Cr_B in Al7BN8 [Cm] (alloy with ordered site occupancies) was studied in HSE06 hybrid DFT, where its distance from the Cr atom to its nearest neighbour, N (charge +1) equals 1.87 Å, its displacement of the Cr atom from the lattice site (charge +1) equals 0.10 Å, its distance from the Cr atom to its nearest neighbour, N (charge 0) equals 1.97 Å, its displacement of the Cr atom from the lattice site (charge 0) equals 0.17 Å, its distance from the Cr atom to its nearest neighbour, N (charge -1) equals 2.04 Å and its displacement of the Cr atom from the lattice site (charge -1) equals 0.16 Å.